DFT results

| Compound | Symmetry | Case | Theory | Remark | Substitution energy [eV] |
|---|---|---|---|---|---|
| Ti3InN | R-3m | Se substituting for N, 1 in 7 | r2SCAN meta-GGA | doubtful: the cells may be in different spin or electronic states, so their differences needn't come from the stated change | 3.09 |
| monoclinic Rh2CuAl8 | C2/m, no. 12 | substitutional Ge impurity at the Al site (Ge_Al) (13-fold site), 1 in every 24 substituted | DFT (PBEsol) | - | 0.33 |
| monoclinic La3Pd2Sn4 | C2/m, no. 12 | substitutional Sr impurity at the La site (Sr_La) (8-fold site), 1 in every 12 substituted | MACE-MPA-0 (machine-learned potential) | - | 0.49 |
| B-Ta2O5 | C2/c | Cd substituting for Ta, 1 in 8 | DFT (PBEsol) | - | 12.15 |
| tetragonal Rb2SrCdAs2 | P-4m2, no. 115 | substitutional Ga impurity at the Cd site (Ga_Cd), 1 in every 4 substituted | SOGGA | doubtful: it includes the strain energy of another functional's geometry | 0.60 |
| monoclinic HfSi2 | C2/c, no. 15 | substitutional Ag impurity at the Hf site (Ag_Hf), 1 in every 10 substituted | HSE06 hybrid DFT | - | 4.20 |
| cubic Ba2ScAsO6 | Fm-3m, no. 225 | substitutional S impurity at the O site (S_O), 1 in every 24 substituted | WC | doubtful: it includes the strain energy of another functional's geometry | 4.28 |
| tetragonal La9InAl2 | P4/mmm, no. 123 | substitutional Y impurity at the La site (Y_La) (site 3 of 4), 1 in every 18 substituted | vdW-DF-cx | doubtful: it includes the strain energy of another functional's geometry | 0.10 |